Y2MgS3, (100)-oriented film, slab thickness ca. 8 Å, Miller indices {110} in the underlying cubic lattice, La substitution at the outermost Y positions; hybrid DFT (HSE06); work function 2.16 eV
Co2PdNi (P-6m2), (11-20) surface, 7.7 Å film; DFT (LDA); work function 4.91 eV